{"formula": "triclinic La₂₇RhPt₁₇", "sg": "P1", "case": "Rh at infinite dilution", "xc": "r²SCAN", "dissolution energy of the dopant [eV]": -1.46, "dopant solution enthalpy ΔH_sol at the solid solubility limit [eV]": 0.01, "dopant relaxation volume [Å³]": -3.0, "Eb (solute–vacancy) [eV]": 0.03}
{"formula": "PtS2", "sg": "P-3m1", "case": "interstitial H", "xc": "the study of a defect (r²SCAN+rVV10, against HSE06's band edges)", "defect formation energy at mid-gap under the most favorable growth conditions [eV]": 1.45}
{"formula": "MAX-phase Zr₂InN", "case": "(10-10) face", "xc": "the study of adsorption in HSE06+D4 (starting from r²SCAN's structures)", "adsorption energy of oxygen from HSE06 with the D4 dispersion correction [eV]": -1.93}
{"formula": "orthorhombic KBaPS₄", "sg": "Pnma", "xc": "r²SCAN+rVV10", "K0 [GPa]": 21}
{"formula": "LiPdCu", "sg": "P3m1", "xc": "r²SCAN", "V/N [Å^3/atom]": 13.0}
{"formula": "triclinic Hg₈Cd₇MoTe₈Se₈", "sg": "P1", "xc": "r²SCAN+rVV10", "formation energy from the elements [eV atom⁻¹]": -0.31}
{"formula": "Mn23B6", "sg": "Fm-3m", "case": "(111) surface", "xc": "r²SCAN", "ΔE_ads of undissociated H₂O at the r²SCAN level [eV]": -0.74}
{"formula": "hexagonal Ba₂ZrNb₂O₉", "sg": "P6₃/mmc", "xc": "HSE", "V/N [Å^3/atom]": 15.3}
{"formula": "trigonal BaCa₂Cl₆", "sg": "P-31m", "case": "(10-11) face", "xc": "band alignment in G0W0 (on r²SCAN's bands)", "G0W0 ionization potential of the most stable surface [eV]": 10.02, "G0W0 electron affinity of the most stable surface [eV]": 1.27}
{"formula": "hexagonal ScWSi", "sg": "P-62m", "xc": "r²SCAN", "V/N [Å^3/atom]": 16.8}
{"formula": "rhombohedral Bi₂Sn₃Te₆", "sg": "R-3m", "xc": "r²SCAN", "calculated density [g/cm³]": 6.79, "energy above the lowest-energy combination of other phases [meV/atom]": 0, "crystal binding energy relative to isolated atoms [eV atom⁻¹]": 2.80}
{"formula": "KAuO", "sg": "I4/mmm", "xc": "r²SCAN", "calculated density [g/cm³]": 6.44, "energy above the lowest-energy combination of other phases [meV/atom]": -57, "crystal binding energy relative to isolated atoms [eV atom⁻¹]": 3.33}